When the N-vacancy pair (N_S–V_S) in 2H-WS2 (2H phase, at the experimental lattice parameters, q = -1) is calculated with r2SCAN (remark: such values missed their lab check, which had only other elements), the initial-state W 4f binding-energy shift from the perfect crystal (one atom 1.6 Å from the defect's centre) is -0.47 eV, the initial-state S 2p binding-energy shift from the perfect crystal (mean over 2 atoms 2.6 Å from the defect's centre) is -0.52 eV, the initial-state W 4f binding-energy shift from the perfect crystal (one atom 2.7 Å from the defect's centre, the lower in value of 2 sorts there) is -0.51 eV, the initial-state W 4f binding-energy shift from the perfect crystal (one atom 2.7 Å from the defect's centre, the higher in value of 2 sorts there) is -0.43 eV, the initial-state S 2p binding-energy shift from the perfect crystal (one atom 3.3 Å from the defect's centre) is -0.59 eV and the initial-state S 2p binding-energy shift from the perfect crystal (one atom 3.4 Å from the defect's centre) is -0.47 eV.